Calculated properties

## triclinic LiBeBO<sub>3</sub> in P-1
PBE0 results
clamped-ion dielectric permittivity ε(∞): 2.56
frequency of the lowest Γ-point optical mode: 150 cm⁻¹
frequency of the highest optical mode at the Γ point (LO–TO splitting included): 1528 cm⁻¹

## orthorhombic Sr<sub>3</sub>Sn<sub>2</sub>O<sub>7</sub> in Cmcm
r2SCANh results
clamped-ion dielectric permittivity ε(∞): 3.60
frequency of the lowest Γ-point optical mode: -53 cm⁻¹
frequency of the highest optical mode at the Γ point (LO–TO splitting included): 788 cm⁻¹